Computed values

free-standing (100) slab of antipolar orthorhombic (Pbca) HfO2 with 6 cation layers, clean surfaces, biaxial strain ε = -1.5%, indices of the 10.0 × 5.2 × 5.0 Å bulk cell by r²SCAN+rVV10 (remark: not checked against measurements) => surface energy per unit area (mean of both faces, relative to the equally strained crystal) 2.47 J m⁻², excess energy over the strain-free bulk monoclinic polymorph (P21/c) 702.5 meV per cation, energy of the corresponding bulk at the same strain with respect to unstrained monoclinic (P21/c) bulk 46.0 meV per cation, absolute electrostatic potential energy difference between the vacuum regions on either side of the slab 0.35 eV